DFT results

compound & system & functional & remark & result \\
\hline
reaction H2* → 2 H* on Al/Sc-terminated Al3Sc(111) precovered with 16.4 Al per nm² & 1.16 nm² of surface per periodic cell & harmonic transition-state theory on RPBE//rev-vdW-DF2 & - & log10 of the forward rate coefficient in s⁻¹ at 200 °C 1.0; log10 of the forward rate coefficient in s⁻¹ at 300 °C 2.5; log10 of the forward rate coefficient in s⁻¹ at 400 °C 3.5; log10 γ at 300 °C, γ = reaction probability per gas-surface collision -9.4 \\
hydroxylated (111)-oriented slab of bixbyite In$_2$O$_3$ with 3.4 bridged OH groups per nm² & O atom (in CHO2; bonded to C, and to In of the surface; accepting an H bond from O; one of 2 alike) of reacted HCOOH (split into CHO2 (on In) and H (on O)), adsorbed at a surface density of 0.56 × 10¹⁴ per cm² & r²SCAN+rVV10 & other products may be lower & interatomic distance between bonded O and C atoms 1.27 Å; length of the O-In bond to the substrate 2.29 Å; r(H···A) as hydrogen-bond acceptor from O–H 1.75 Å; Δz above the uppermost heavy atom of the adsorbate-free surface 0.5 Å \\
the aqueous oxidation of the Si-Si bond of SiH3-SiH3 (a cluster model of silicon) by H2O2 & 6 further explicit waters, etchant at 1 mol/L, multistep oxidation & LC-ωPBE-D3(BJ)/SMD//B3LYP-D4 & this method missed its lab check & Gibbs free energy barrier at 25 °C (largest rise from the reactants or any preceding minimum) 152.8 kJ mol⁻¹; common logarithm of the transition-state theory (TST) rate per bond per second in 1 molar etchant at 25 °C -14.0 \\
amorphous In-Ga mixed oxide with a molar In-to-Ga ratio of 2:1 & O atom (bonded to 2 In and 1 Ga at 1.85 to 2.12 Å), melt-quench model no. 4, without defects & HSE06 on r²SCAN geometries & such values missed their lab check; a learned potential made the glass & ¹⁷O quadrupolar coupling constant C_Q 5.87 MHz \\
monoclinic hafnia & complex of a vacancy on the hafnium sublattice and hafnium-site niobium, minimum-energy configuration at every charge state & DD-r²SCAN & not checked against measurements & relaxation volume in charge state -3 with the Fermi level at the valence band maximum 6.0 Å3; V$_{rel}$ (q = -3, E$_F$ = CBM) 2.3 Å3; biaxial strain coefficient of the formation energy ((001) plane, tensile strain positive) in charge state -3, Fermi energy at the valence-band maximum -159 meV/%; rate of change of formation energy with axial tensile strain, stress applied along [100] only, charge -3, electron chemical potential at the valence band maximum -163 meV/% \\
a shorted capacitor of wurtzite Zn0.67Mg0.33O (0001) between V-ended VN(111) electrodes & 8 cation planes thick, ordered alloy with zigzag chains of the rarer cation, rock-salt VN strained to fit the film, single domain & r²SCAN+rVV10 & not checked against measurements & principal strain ε$_{min}$ of the electrode constrained to the film lattice (negative if compressive) -3.2 %; maximum in-plane principal strain applied to the electrode to match the film (positive for tension) -3.2 % \\
amorphous phosphosilicate with a 1:8 phosphorus-to-silicon atom ratio (represented by Si$_{32}$P$_4$O$_{74}$) & reaction Si-O + H2S → Si-SH + H-O of one molecule with one Si-O bond, after reaction at a typical 1.61 Å bond between the Si under attack (4 O neighbors) and the leaving O (2 Si neighbors, bond angle 158°) & r²SCAN+rVV10 & the glass is a bond-switching model & Si–O distance (attacked atom to leaving atom) 3.49 Å; Si–S_mol distance at the attacked Si 2.09 Å; distance of the transferred hydrogen atom from the molecule's sulfur atom 3.19 Å; O(leaving)–H(transferred) distance 0.97 Å \\
wurtzite aluminum nitride & complex of aluminum-site zirconium and aluminum-site magnesium, minimum-energy configuration at every charge state & HSE06 & not checked against measurements & relaxation volume in charge state -1 with the Fermi level at the valence band maximum 14.1 Å3; V$_{rel}$ (q = -1, E$_F$ = CBM) 7.1 Å3; biaxial strain coefficient of the formation energy ((001) plane, tensile strain positive) in charge state -1, Fermi energy at the valence-band maximum -507 meV/%; strain derivative of the defect formation energy for uniaxial stress along [100] (tensile strain positive), charge state -1, E$_F$ at the VBM, minimum over defect orientations -185 meV/%; max. dE_f/dε over orientations (uniaxial stress ∥ [100], tensile ε > 0, q = -1, E$_F$ = E$_{VBM}$) -169 meV/% \\